Calculated properties

Task: estimate the DFT (r2SCAN) result for Ni-doped Σ9 (114)[1-10] symmetric tilt grain boundary of fcc Cu (solute on the Cu site 3.2 Å away from the interface plane, boundary area of 1.08 nm² per solute atom) (remark: this method missed its lab check).
Answer: segregation energy from a substitutional site in bulk Cu (negative if bound) 0.01 eV